{"formula": "Pb2HfTiO6", "sg": "P4mm", "xc": "DFT (r2SCAN)", "calculated electronic band gap [eV]": 2.0}
{"formula": "Sn2SO", "case": "nanosheet, strained +2% along both in-plane axes", "xc": "DFT-PBEsol", "average nearest-neighbor distance [angstrom]": 2.259, "thickness t measured between outermost atomic centres [angstrom]": 2.736, "shortest bond length from S to its first coordination sphere [angstrom]": 2.569, "longest S bond length in the first coordination shell [angstrom]": 2.620}
{"formula": "Sr3Zr2SnO9", "sg": "P4/mmm", "case": "lattice parameters set to Sr3Ti2SnO9 values", "xc": "TPSS", "electron band mass [m₀]": 0.49}
{"formula": "NaH2AlCO5", "sg": "Imma", "xc": "DFT (LDA)", "enthalpy of formation [eV per atom]": -2.2, "measured": "formation enthalpy -1964 kJ/mol, or -2.0355 eV/atom (dawsonite, 298.15 K)"}
{"formula": "ordered Sn0.5Ge0.5O2", "sg": "Pmn2_1", "case": "+3% axial strain in the [100] direction", "xc": "DFT-PBEsol", "unit cell dimension a [angstrom]": 3.158, "lattice constant b [angstrom]": 9.132, "lattice constant c [angstrom]": 4.531, "D_calc [g/cm³]": 6.489, "average nearest-neighbor distance [angstrom]": 1.941, "shortest bond length from Ge to its first coordination sphere [angstrom]": 1.861}
{"formula": "WRu3O8", "sg": "C2/m", "case": "biaxial ε∥ = -1.5%, (010) plane", "xc": "PET-OMAD-S (machine-learned potential)", "atomic volume [Å³/atom]": 10}
{"formula": "ordered Ge2.5Sn0.5N4", "sg": "Pm", "case": "biaxial ε∥ = -1%, (100) plane", "xc": "DFT-PBE", "atomic volume [Å³/atom]": 13}
{"formula": "Sn2HfSiO8", "sg": "R3m", "xc": "HSE06@PBE", "calculated electronic band gap [eV]": 4.7}
{"formula": "rubidium cadmium tribromide", "sg": "Pm-3m", "xc": "DFT-PBEsol", "atomic volume [Å³/atom]": 32}
{"formula": "In4Ga4SSe7", "sg": "P3m1", "case": "under biaxial strain of +1.5% in the (0001) plane, other dimensions fixed", "xc": "r2SCAN+D3(BJ)", "calculated min. direct gap [eV]": 0.732}
{"formula": "HfZrNb2N4", "sg": "Pmmm", "xc": "MACE-MPA-0 (machine-learned potential)", "enthalpy of formation [eV per atom]": -1.4}
{"formula": "SrPbTi2S6", "sg": "P4/mmm", "case": "under 1 GPa pressure", "xc": "DFT-PBEsol", "relative volume variation [%]": -1.141}